We ran DFT (r2SCAN) on VPt8Zn2 (C2/m) and found that its N_3d(EF) of V in states/(eV·V atom) is 1.36, its N_5d(EF) of Pt in states/(eV·Pt atom) is 0.85 and its N_3d(EF) of Zn in states/(eV·Zn atom) is 0.013.

We ran DFT (r2SCAN) on Nb2Ni9Zn (P4/mmm) and found that its N_4d(EF) of Nb in states/(eV·Nb atom) is 0.34, its N_3d(EF) of Ni in states/(eV·Ni atom) is 0.10 and its N_3d(EF) of Zn in states/(eV·Zn atom) is 0.001.

We ran DFT (r2SCAN) on Y4Co4Ga (C2/m) and found that its N_4d(EF) of Y in states/(eV·Y atom) is 0.57, its N_3d(EF) of Co in states/(eV·Co atom) is 0.42, its N_4s(EF) of Ga in states/(eV·Ga atom) is 0.017 and its N_4p(EF) of Ga in states/(eV·Ga atom) is 0.43.

When Ta2Ga3 (C2/m) is calculated with DFT (r2SCAN), the N_5d(EF) of Ta in states/(eV·Ta atom) is 0.60, the N_4s(EF) of Ga in states/(eV·Ga atom) is 0.034 and the N_4p(EF) of Ga in states/(eV·Ga atom) is 0.18.

We ran DFT (r2SCAN) on Ti6Ir5Pt (C2/m) and found that its N_3d(EF) of Ti in states/(eV·Ti atom) is 0.77, its N_5d(EF) of Ir in states/(eV·Ir atom) is 0.25 and its N_5d(EF) of Pt in states/(eV·Pt atom) is 0.16.

When Sc4Zn2Ga5 (P2/m) is calculated with DFT (r2SCAN), the N_3d(EF) of Sc in states/(eV·Sc atom) is 1.13, the N_3d(EF) of Zn in states/(eV·Zn atom) is 0.020, the N_4s(EF) of Ga in states/(eV·Ga atom) is 0.026 and the N_4p(EF) of Ga in states/(eV·Ga atom) is 0.31.

When Pd5Au2In (I4/mmm) is calculated with DFT (r2SCAN), the N_4d(EF) of Pd in states/(eV·Pd atom) is 0.62, the N_5d(EF) of Au in states/(eV·Au atom) is 0.14, the N_5s(EF) of In in states/(eV·In atom) is 0.11 and the N_5p(EF) of In in states/(eV·In atom) is 0.12.

When Ba4Pd3NbO12 (R-3m) is calculated with DFT (r2SCAN), the N_5d(EF) of Ba in states/(eV·Ba atom) is 0.021, the N_4d(EF) of Pd in states/(eV·Pd atom) is 0.51, the N_4d(EF) of Nb in states/(eV·Nb atom) is 0.18 and the N_2p(EF) of O in states/(eV·O atom) is 0.12.